With HSE, we obtain for an In vacancy near the Al$_{2}$O$_{3}$/As-terminated In$_{0.5}$Ga$_{0.5}$As(001) interface (5.4 Å deep in In$_{0.5}$Ga$_{0.5}$As at the lower interface 2, As-terminated In$_{0.5}$Ga$_{0.5}$As(001)/Al$_{2}$O$_{3}$, 4 As neighbours) (remark: one site in one model; one charge is only metastable; the defect moves or rebonds away from this site; this method missed its lab check; includes rebonding) a vertical level above valence band of In0.5Ga0.5As (charge +2 to +1) of 0.40 eV, a relaxation energy after the vertical transition (charge +2 to +1) of 0.44 eV and a mass-weighted displacement ΔQ between the charge states (+2/+1) of 13.4 amu^½ Å.